Simulation summary

hexagonal Sc4PbC2S (P-6m2, No. 187) | r²SCAN | width of hyperbolic range 0.40 eV | mean interband ε2 from 800 to 2500 nm 5.3
MgAg3Al2 (P4/mmm) | r²SCAN | width of hyperbolic range 0.00 eV | mean interband ε2 from 800 to 2500 nm 32